Computed values

B3LYP-D4/C-PCM gives the second transition state in the aqueous cleavage of the Si-H bond of SiH(SiH3)2-H (a cluster model of silicon) by HF2⁻ (4 further explicit waters, etchant at 1 mol/L, associative path; at this point: Si-H breaks and H transfer) a Si-H distance (bond to the leaving group) of 1.892 Å and a magnitude of the imaginary frequency of 448 cm-1.
scalar-relativistic MP2 predicts that an isolated Mo⁰–Rh⁰ atom pair (pair energy minus the sum of the isolated-atom energies, lowest state found) (remark: not checked against measurements; far from CCSD(T), as second order isn't enough) has an interaction energy (1.4 Å apart) of 18.91 eV, an interaction energy (1.5 Å apart) of 8.343 eV and an interaction energy (1.6 Å apart) of 2.014 eV.
LAK on r2SCAN geometries predicts that an O atom (neighbours Ga at 1.81 Å (which has 4 O), Zn at 1.86 Å (3 O), Ga at 1.99 Å (3 O); 2.67 Å from the defect) at an O vacancy holding two H (charge 0; as two H on metals; the missing O was bonded to 1 Ga and 2 Zn; nearest metals Ga at 1.8 Å, Zn at 2.0 Å, Zn at 2.8 Å, In at 2.9 Å and Ga at 3.7 Å) in amorphous InGaZnO4 with a low mass density of 4.75 g cm⁻³ (remark: such values missed their lab check; a learned potential made the glass) has a quadrupole coupling C_Q of ¹⁷O of 4.88 MHz and a field-gradient asymmetry η of 0.59.
DD-PBE0 on HSE06 geometries gives a C vacancy defect in 3C-silicon carbide (space group F-43m, no. 216) (3C polytype, charge +1, spin 1/2, about Cs symmetry, nucleus: Si with 3 C at 1.86 to 1.90 Å, with the most spin) (remark: the isotropic part lacks core polarization) an isotropic ²⁹Si hyperfine coupling a of -125 MHz and an axial ²⁹Si hyperfine coupling b (A∥ = a + 2b) of -17.9 MHz.
HSE06 gives a Mg–H defect pair (Mg_Ga–H_i) in GaP (gallium phosphide) (ground-state configuration in each charge state) (remark: not checked against measurements) a relaxation volume (charge 0) of 15.3 Å³, a slope of the formation energy with tensile biaxial strain in the (001) plane (charge 0) of -96 meV/%, a slope of the formation energy with tensile strain under uniaxial stress along [110] (charge 0, minimum over orientations) of -49 meV/% and a slope of the formation energy with tensile strain under uniaxial stress along [110] (charge 0, maximum over orientations) of -45 meV/%.
PBE0-D3(BJ) predicts that the gas-phase reaction GeMe2Cl2 → GeMe2Cl + Cl has a Ge-Cl distance to the leaving ligand in the reactant of 2.157 Å, a total Wiberg-Mayer bond order to the leaving ligand of 0.86, a relaxed force constant of the bond that breaks of 234 N/m, a Bader charge on the leaving ligand in the reactant of -0.58 e and an electronic dissociation energy to unrelaxed fragments of 424 kJ/mol.
r2SCAN on r2SCAN+rVV10 geometries gives the adsorbed product of the step O-H* + Zr(NMe2)4 → O-Zr(NMe2)3* + HNMe2 on hydroxylated monoclinic HfO2(-111), with 2.3 terminal OH and 2.3 bridging OH per nm² (coverage 0.76 per nm²) (remark: the product may have lower forms) a shift of the vacuum level by the adsorbate (relative to the adsorbate-free surface) of -0.63 eV.
ωB97M-V/C-PCM//B3LYP-D4 predicts that acid hydrolysis of the Si–O bond in the SiO2 cluster model Si(OSiH3)2Cl-OSiH3 by aqueous H3O⁺ (extra explicit waters: 3, etchant: 1 M, mechanism: associative) (remark: this method missed its lab check; probably too high, as the hydronium must stay beside the bond) has a Gibbs energy of the reactant complex relative to the separated reactants (25 °C) of 50.9 kJ/mol, a Gibbs energy of the first transition state relative to the separated reactants (Si-O forms, 25 °C) of 86.2 kJ/mol, a Gibbs energy of the intermediate relative to the separated reactants (adduct, 25 °C) of 87.5 kJ/mol, a Gibbs energy of the second transition state relative to the separated reactants (Si-O breaks and 2 H transfers, 25 °C) of 119.8 kJ/mol and a Gibbs energy of the product complex relative to the separated reactants (25 °C) of 69.1 kJ/mol.
detailed balance with unit sticking on optB88-vdW//rev-vdW-DF2 gives Ir(111) with adsorbed CH3C(CH3)O (remark: the same calculation in rev-vdW-DF2 missed its lab check on binding energies) a log10 of the desorption rate constant in s⁻¹ (200 °C) of 10.7, a log10 of the desorption rate constant in s⁻¹ (300 °C) of 12.1 and a log10 of the desorption rate constant in s⁻¹ (400 °C) of 13.0.
r2SCAN+rVV10 predicts that the reaction N-H* + Hf(NMe2)4 → N-Hf(NMe2)3* + HNMe2 (Hf(NMe2)4 = tetrakis(dimethylamido)hafnium) at a full inhibitor layer of acetylacetone (enol) (bound by Hacac + NH2* → C5H7O2* + NH3; 3.4 per nm²), less one molecule per cell, on amorphous Si3N4 with 4.3 NH2 and 4.3 NH per nm² (1.16 nm² cell) (remark: not checked against measurements; its edge-sharing tetrahedra may be unusually reactive; one patch of a glass that a learned potential made; the slab has a lower form) has a transition-state energy (relative to the separated reactants) of 1.14 eV, an activation barrier (from the adsorbed state) of 2.21 eV, a shift of the transition-state energy by the inhibitor (inhibited less uninhibited surface, each at its best site) of 2.05 eV, a reaction energy (from the separated reactants to the adsorbed products) of 0.68 eV and a reaction energy (from the separated reactants to the separated products) of 0.67 eV.
r²SCAN gives cleavage through a sheet of Si on Cu sites in the (111) plane of Cu (space group Fm-3m) (4.52 Si per nm² or 1 per 4 primitive cells of the plane, neutral cell, cut between atomic planes 2.06 Å apart) (remark: not checked against measurements) a change in the rigid work of separation per Si atom (from the pure crystal's) of -0.48 eV, a peak traction (in rigid separation) of 20.8 GPa and a relative change in the peak traction (from the pure crystal's) of -6.5 %.
r2SCAN+rVV10 gives SiHMe3 adsorbed on bare cubic TaN(100), distorted (adsorbed without dissociation, 0.65/nm²) (remark: the thin slab distorts; the surface is metastable, as it has a lower form; at best metastable, as a reacted form is lower in r2SCAN+rVV10) a net Bader charge on the adsorbate of 0.01 e and a work function change on adsorption of -0.58 eV.